Calculated properties

r²SCAN+rVV10 predicts that the reaction Ge-O + HBr → Ge-Br + H-O of one molecule with one Ge-O bond in amorphous GeO2 (at one 1.74 Å bond picked as typical, with the attacked Ge bonded to 4 O, and the leaving O to 2 Ge at an angle of 127° to the bond) (remark: barely checked against measurements; a learned potential made the glass; probably about 0.2 eV too low, to judge by coupled cluster on molecules; the attacked bond doesn't fully break; a higher saddle may lie on the way) has an ETS (vs. free gas + empty glass) of 0.61 eV and an E_act with respect to the molecule's most favorable state next to the bond of 1.08 eV.
rev-vdW-DF2 on r²SCAN+rVV10 geometries predicts that the reaction In-O + H2 → In-H + H-O of one molecule with one In-O bond in amorphous In2O3 network (for a single typical 2.11 Å bond, target In 5-fold coordinated by O, leaving O 4-fold by In at 99°, 117° and 126° to the bond) (remark: barely checked against measurements; a learned potential made the glass; other bonds change too; probably about 0.2 eV too low, to judge by coupled cluster on molecules; the search is unsure in glasses with a metal; reducing the cations instead may be far more favourable) has an ETS (vs. free gas + empty glass) of 1.67 eV and an E_act with respect to the molecule's most favorable state next to the bond of 0.30 eV.
r²SCAN on r²SCAN+rVV10 geometries predicts that the reaction Si-CH3 + HBr → Si-Br + CH4 of one molecule with one Si-CH3 bond in organosilicate glass (SiCOH) with one methyl group to each Si (modelled as Si22C22O33H66) (at one 1.84 Å bond picked as typical, with the attacked Si bonded to 3 O and 1 C, and the leaving C to 3 H and 1 Si at angles of 109°, 112° and 112° to the bond) (remark: barely checked against measurements; the glass is a bond-switching model; probably about 0.2 eV too low, to judge by coupled cluster on molecules) has an ETS (vs. free gas + empty glass) of 1.75 eV and an E_act with respect to the molecule's most favorable state next to the bond of 1.98 eV.
PBE0-D3(BJ) on r²SCAN+rVV10 geometries gives the reaction Si-O + H2S → Si-SH + H-O of one molecule with one Si-O bond in SiOCN glass (H atomic fraction 11%, model stoichiometry Si40O40N18C10H14) (at a representative 1.61 Å Si–O bond, attacked Si coordinated by 2 O, 1 N and 1 C, leaving O by 2 Si, Si–O–Si angle 152°) (remark: barely checked against measurements; the glass is a bond-switching model; probably about 0.2 eV too low, to judge by coupled cluster on molecules; the attacked bond doesn't fully break) an ETS (vs. free gas + empty glass) of 2.30 eV and an E_act with respect to the molecule's most favorable state next to the bond of 1.93 eV.